DFT results

Task: estimate the transition-state theory on r2SCAN+rVV10 result for tricarbonyl(trimethylenemethane)ruthenium adsorbed on a full inhibitor layer of dichlorodimethylsilane (bound by SiMe2Cl2 + H* → SiC2H6Cl* + HCl; 2.6 per nm²), less one molecule per cell, on a-Si3N4 slab terminated by NH2 (4.3 nm⁻²) and NH (4.3 nm⁻²) (1.16 nm² cell, gas at 10 Pa) (remark: not checked against measurements; one patch of a glass that a learned potential made; the slab has a lower form; with estimated vibrations).
Answer: log10(equilibrium coverage) of the molecularly adsorbed species at 250 °C, as a fraction of sites and with reactions neglected -8.7

Task: estimate the transition-state theory on r2SCAN+rVV10 result for bis(tert-butylimido)bis(dimethylamido)molybdenum adsorbed on a full inhibitor layer of butanal (bound by butanal → C4H7O* + ½ H2; 4.0 per nm²) on bare W(110) surface (1.48 nm² cell, gas at 10 Pa) (remark: not checked against measurements; with estimated vibrations).
Answer: log10(equilibrium coverage) of the molecularly adsorbed species at 250 °C, as a fraction of sites and with reactions neglected -9.7

Q: What does transition-state theory on r2SCAN+rVV10 give for tricarbonyl(trimethylenemethane)ruthenium adsorbed on a full inhibitor layer of hexanethiol (bound by HexSH → C6H13S* + ½ H2; 6.1 per nm²) on bare Cu(111) surface (1.48 nm² cell, gas at 10 Pa) (remark: not checked against measurements; with estimated vibrations)?
A: The log10(equilibrium coverage) of the molecularly adsorbed species at 250 °C, as a fraction of sites and with reactions neglected is -11.4.

Q: What does transition-state theory on optB88-vdW//r2SCAN+rVV10 give for MoF6 adsorbed on pristine TiN(100) (1.16 nm² cell, gas at 10 Pa) (remark: not checked against measurements; a structure isn't fully relaxed)?
A: The log10(equilibrium coverage) of the molecularly adsorbed species at 250 °C, as a fraction of sites and with reactions neglected is 0.0.

Task: estimate the transition-state theory on rev-vdW-DF2//r2SCAN+rVV10 result for Mo(CO)6 adsorbed on a full inhibitor layer of pivalic acid (bound by tBuCOOH + OH* → C5H9O2* + H2O; 3.6 per nm²) on amorphous Al2O3 surface bearing 7.2 OH groups per nm² (1.11 nm² cell, gas at 10 Pa) (remark: not checked against measurements; one patch of a glass that a learned potential made; the slab has a lower form; with estimated vibrations).
Answer: log10(equilibrium coverage) of the molecularly adsorbed species at 250 °C, as a fraction of sites and with reactions neglected -10.4

Q: What does transition-state theory on ωB97M-V//r2SCAN+rVV10 give for C6H6 adsorbed on methylated amorphous SiO2 as a model for SiOCH, with 2.8 Si–CH3 nm⁻² and 1.4 OH nm⁻² (1.45 nm² cell, gas at 10 Pa) (remark: not checked against measurements; one patch of a glass that a learned potential made; the slab may have a lower form)?
A: The log10(equilibrium coverage) of the molecularly adsorbed species at 250 °C, as a fraction of sites and with reactions neglected is -5.5.

Task: estimate the transition-state theory on optB88-vdW//r2SCAN+rVV10 result for HfCl4 adsorbed on a full inhibitor layer of acetylacetone (enol) (bound by Hacac → C5H7O2* + ½ H2; 3.3 per nm²) on bare Mo(110) surface (1.54 nm² cell, gas at 10 Pa) (remark: not checked against measurements; with estimated vibrations).
Answer: log10(equilibrium coverage) of the molecularly adsorbed species at 250 °C, as a fraction of sites and with reactions neglected -7.7

Q: What does transition-state theory on optB88-vdW//r2SCAN+rVV10 give for HfI4 adsorbed on a full inhibitor layer of trimethoxy(propyl)silane (bound by Si(nPr)(OMe)3 + H* → SiC5H13O2* + CH4O; 2.5 per nm²) on amorphous HfO2 with 6.7 OH per nm² (1.19 nm² cell, gas at 10 Pa) (remark: not checked against measurements; one patch of a glass that a learned potential made; with estimated vibrations)?
A: The log10(equilibrium coverage) of the molecularly adsorbed species at 250 °C, as a fraction of sites and with reactions neglected is -7.8.